## Nb6AlIn2C3 [No. 8]
r²SCAN+SOC results
average DOS within approximately ±0.4 eV of the Fermi level: 0.368 states/eV per atom

## W3Ta8Mo [Immm]
rev-vdW-DF2 results
average DOS within approximately ±0.4 eV of the Fermi level: 0.959 states/eV per atom

## BaZnCu2 [C2/m]
LDA results
remark: doubtful
average DOS within approximately ±0.4 eV of the Fermi level: 0.501 states/eV per atom

## TaFeNiGa [No. 119]
MS-PBEl results
average DOS within approximately ±0.4 eV of the Fermi level: 0.327 states/eV per atom
electron spin polarization in an energy window around EF: 35.48 %
max. atomic spin moment ms: 1.390 Bohr magnetons

## Co4HfGa3 [No. 229]
HSE12 results
average DOS within approximately ±0.4 eV of the Fermi level: 0.245 states/eV per atom
electron spin polarization in an energy window around EF: 5.35 %
max. atomic spin moment ms: 1.700 Bohr magnetons

## In2CuGa3O6 [No. 12]
N12 results
average DOS within approximately ±0.4 eV of the Fermi level: 0.216 states/eV per atom

## ordered Sr0.5Ca0.5LaPd2As2 [No. 12]
AM05 results
average DOS within approximately ±0.4 eV of the Fermi level: 0.379 states/eV per atom

## ZrTi3Pb2O4 [Amm2]
GGA-PBEsol results
average DOS within approximately ±0.4 eV of the Fermi level: 0.710 states/eV per atom
electron spin polarization in an energy window around EF: 28.87 %
max. atomic spin moment ms: 0.413 Bohr magnetons